DFT results

## B4PN3 (Imm2)
RPA@r²SCAN results
remark: doubtful: the cell and its end members may not have kept one structure
energy of mixing from BN and BP in the Fmm2 structure: 296.2 meV/atom